DFT results

We ran LDA on the (001) face of trirutile-type Li₂TiF₆ (17.8 Å thin film) (remark: doubtful: it includes the strain energy of another functional's geometry) and found that its surface energy γ is 0.35 J/m2.